Simulation summary

monoclinic ordered La2Se1.5S1.5 (Pm, monoclinic), 1 + 1 superlattice by PBEsol → strong-absorption onset (α = 10 μm⁻¹) 2.361 eV, reflectance R at λ = 589 nm 29.61 %, n at 589 nm 3.367, optical extinction coefficient at a wavelength of 589 nm 0.250, n at 193 nm 1.957, optical extinction coefficient at a wavelength of 193 nm 2.182
orthorhombic YSeS (Pmmn, orthorhombic), 2 + 2 superlattice by r²SCAN-L → strong-absorption onset (α = 10 μm⁻¹) 2.948 eV, reflectance R at λ = 589 nm 26.02 %, n at 589 nm 3.074, optical extinction coefficient at a wavelength of 589 nm 0.150, n at 193 nm 1.852, optical extinction coefficient at a wavelength of 193 nm 1.996
Zn2C (Fm-3m) by mBJ → strong-absorption onset (α = 10 μm⁻¹) 2.058 eV, reflectance R at λ = 589 nm 32.70 %, n at 589 nm 3.597, optical extinction coefficient at a wavelength of 589 nm 0.495, n at 193 nm 2.295, optical extinction coefficient at a wavelength of 193 nm 2.656
orthorhombic CsLaCdS3 (Cmcm, orthorhombic) by SOGGA → strong-absorption onset (α = 10 μm⁻¹) 3.228 eV, reflectance R at λ = 589 nm 19.48 %, n at 589 nm 2.580, optical extinction coefficient at a wavelength of 589 nm 0.000, n at 193 nm 2.107, optical extinction coefficient at a wavelength of 193 nm 1.667
tetragonal Al2S2Te (I41md, tetragonal) by r²SCAN → strong-absorption onset (α = 10 μm⁻¹) 3.401 eV, reflectance R at λ = 589 nm 18.71 %, n at 589 nm 2.524, optical extinction coefficient at a wavelength of 589 nm 0.000, n at 193 nm 2.406, optical extinction coefficient at a wavelength of 193 nm 2.037
tetragonal LiBS2 (I-42d, tetragonal) by r²SCAN → strong-absorption onset (α = 10 μm⁻¹) 4.876 eV, reflectance R at λ = 589 nm 17.44 %, n at 589 nm 2.434, optical extinction coefficient at a wavelength of 589 nm 0.000, n at 193 nm 3.199, optical extinction coefficient at a wavelength of 193 nm 1.721
Ca2ZnCdP2 (P2/m), 2 + 2 superlattice by r²SCAN → strong-absorption onset (α = 10 μm⁻¹) 2.110 eV, reflectance R at λ = 589 nm 39.98 %, n at 589 nm 4.390, optical extinction coefficient at a wavelength of 589 nm 0.454, n at 193 nm 1.172, optical extinction coefficient at a wavelength of 193 nm 1.728
monoclinic Al2SeSBrCl (Pm, monoclinic), 1 + 1 superlattice by HSE06+D3 → strong-absorption onset (α = 10 μm⁻¹) 5.424 eV, reflectance R at λ = 589 nm 11.21 %, n at 589 nm 2.007, optical extinction coefficient at a wavelength of 589 nm 0.000, n at 193 nm 2.960, optical extinction coefficient at a wavelength of 193 nm 0.799
monoclinic Sc2InAlN4 (Pm, monoclinic) by DD-r²SCANH → strong-absorption onset (α = 10 μm⁻¹) 4.607 eV, reflectance R at λ = 589 nm 16.66 %, n at 589 nm 2.380, optical extinction coefficient at a wavelength of 589 nm 0.000, n at 193 nm 3.139, optical extinction coefficient at a wavelength of 193 nm 1.237
tetragonal B2AsP (P-4m2, tetragonal), 3 + 3 superlattice by DD-PBE0 → strong-absorption onset (α = 10 μm⁻¹) 3.982 eV, reflectance R at λ = 589 nm 25.98 %, n at 589 nm 3.079, optical extinction coefficient at a wavelength of 589 nm 0.002, n at 193 nm 5.119, optical extinction coefficient at a wavelength of 193 nm 3.436
orthorhombic LaAuO3 (Ama2, orthorhombic) by HSE06 → strong-absorption onset (α = 10 μm⁻¹) 3.950 eV, reflectance R at λ = 589 nm 15.56 %, n at 589 nm 2.303, optical extinction coefficient at a wavelength of 589 nm 0.000, n at 193 nm 2.153, optical extinction coefficient at a wavelength of 193 nm 1.295
CaCdP (C2/m) by PBEsol → strong-absorption onset (α = 10 μm⁻¹) 1.729 eV, reflectance R at λ = 589 nm 44.91 %, n at 589 nm 4.616, optical extinction coefficient at a wavelength of 589 nm 1.405, n at 193 nm 1.211, optical extinction coefficient at a wavelength of 193 nm 1.693
tetragonal SrCaTi2O6 (P4/mmm, tetragonal), 1 + 1 superlattice by revTPSS → strong-absorption onset (α = 10 μm⁻¹) 2.775 eV, reflectance R at λ = 589 nm 21.78 %, n at 589 nm 2.750, optical extinction coefficient at a wavelength of 589 nm 0.000, n at 193 nm 2.031, optical extinction coefficient at a wavelength of 193 nm 0.906
PbSe2 (Pnnm) by HSE06 → strong-absorption onset (α = 10 μm⁻¹) 1.425 eV, reflectance R at λ = 589 nm 26.93 %, n at 589 nm 3.013, optical extinction coefficient at a wavelength of 589 nm 0.624, n at 193 nm 1.541, optical extinction coefficient at a wavelength of 193 nm 1.947
TiGeO4 (Cmmm), 1 + 1 superlattice by TASK → strong-absorption onset (α = 10 μm⁻¹) 4.065 eV, reflectance R at λ = 589 nm 14.96 %, n at 589 nm 2.261, optical extinction coefficient at a wavelength of 589 nm 0.000, n at 193 nm 2.133, optical extinction coefficient at a wavelength of 193 nm 0.729
Cs3Rb3TeSe5 (P31m), 2 + 2 superlattice by N12-SX → strong-absorption onset (α = 10 μm⁻¹) 4.159 eV, reflectance R at λ = 589 nm 10.60 %, n at 589 nm 1.966, optical extinction coefficient at a wavelength of 589 nm 0.011, n at 193 nm 1.967, optical extinction coefficient at a wavelength of 193 nm 1.287